At the r²SCAN level, Ba2P2O7 in Amm2 shows a hydrostatic pressure coefficient of the energy gap of 25.9 meV/GPa, a computed band-gap deformation potential dE_g/d ln V of -1.26 eV, a computed dE_g^dir/d ln V of -1.26 eV and a modulus of hydrostatic compression of 48.4 GPa.